Computed values

[LAK on r²SCAN geometries] amorphous InGaZnO4 cooled from the melt at 270 K/ps, Ga atom (neighbours O at 1.83, 1.85, 1.86 and 1.89 Å; nearest metal In at 3.00 Å; 3.92 Å from the defect) at an O vacancy holding one H (charge 0; as H on metal; the missing O was bonded to 2 In, 1 Ga and 1 Zn; nearest metals Ga at 1.8 Å, Zn at 2.0 Å, In at 2.3 Å, In at 3.6 Å and In at 3.7 Å) (remark: a learned potential made the glass; this form is never the stable one in HSE06): s-channel spin population in the atom's projector augmented-wave sphere = 0.003 electrons, atomic p spin population (PAW sphere) = 0.002 electrons, n_d↑ − n_d↓ in the atom's PAW sphere = 0.002 electrons